Simulation summary

## monoclinic Hf3VC3N (Cm), at the lattice parameters of Ti3VC3N
DFT (r2SCAN) results
density of states within about 0.2 eV of the Fermi level: 0.199 states/eV per atom